tetragonal CuAlI4 in P-42c was studied in PBE, where its net spin moment equals 0.00 μ_B/atom. Within r2SCAN+rVV10, CsNO2 in Amm2 is found to have a net spin moment of 0.00 μ_B/atom. orthorhombic Sc6NiSi3 in Amm2 was studied in r2SCAN, where its net spin moment equals 0.09 μ_B/atom. Within r2SCAN, cubic Li2MgBi in Fm-3m is found to have a net spin moment of 0.00 μ_B/atom.